First-principles data

[r²SCAN+D3(BJ)] Zr2HfS2Se4 [#156]: lowest optical phonon at the zone centre (negative if imaginary) = 19.95 cm⁻¹
[HSE06 hybrid DFT] BaCu4As2 [Cmmm], on the lattice of BaCu4P2 (remark: without LO-TO splitting): highest zone-center phonon = 267 cm⁻¹
[r2SCAN meta-GGA] Ga2Zn3Pd3Ba3Si [#8]: volume = 24.2 Å³ per atom
[HSE06 hybrid DFT] VTiGe [#129], +2.4% [001]/[110] shear strain: calculated band gap = 0.00 eV
[HSE06 hybrid DFT] ordered MgAs0.5P3.5 [#1]: longest distance from As to its first shell of neighbours = 2.297 Å
[r2SCAN meta-GGA] GaIn2AsP2 [#8]: density of states within about 0.2 eV of the Fermi level = 0.212 states/eV per atom
[rev-vdW-DF2] InPdMg5 [#123]: volume = 22.1 Å³ per atom
[DD-RSH-CAM] AgAuK2S2 [#12]: calculated band gap = 3.46 eV
[rVV10] SOI2 [#11] (remark: without LO-TO splitting): highest zone-center phonon = 1108 cm⁻¹
[SevenNet-l3i5 (machine-learned potential)] NaHS [P21/m]: volume = 17.5 Å³ per atom
[M05-2X] Sb3InSe2S2Te2 [#8]: calculated band gap = 2.54 eV
[GFN1-xTB (tight binding)] ordered PbSe0.5Te0.5 [#166], under biaxial strain of -1.5% in the (0001) plane: energy relative to the unstrained cell = 3.236 meV/atom, mean in-plane stress, positive in tension = -1.253 GPa